Calculated properties

r²SCAN+rVV10 gives PdN2F3 (space group C2/m) a G-modulus of 11.0 GPa, a Young's modulus of 28.4 GPa, a negative ratio of transverse to axial strain of 0.30, a density of 3.67 g/cm³, a bulk modulus B of 17.5 GPa and an A_U of 5.8. HSE gives Zr3N4 (space group R-3m) a calculated bandgap energy of 1.9 eV. In experiments on Zr3N4 (cubic (c-Zr3N4), I-43d), the band gap is 1.6 eV. r²SCAN+rVV10 gives Na3Ca3AlSb4 (space group P6_3mc) an electron density-of-states effective mass of 0.43 m₀, an effective DOS N_c (T = 300 K) of 7.1e+18 cm⁻³, an energy offset of the second conduction band from the first of 0.51 eV, a hole effective mass of 0.34 m₀, a hole DOS mass m_dh of 0.43 m₀ and a hole effective density of states (Nv) at 300 K of 7.1e+18 cm⁻³. r²SCAN gives LiBeH3 (space group P-1) a ⟨V_Bader⟩(Li) of 3.6 Å^3, a ⟨V_Bader⟩(Be) of 2.1 Å^3 and a ⟨V_Bader⟩(H) of 11.6 Å^3.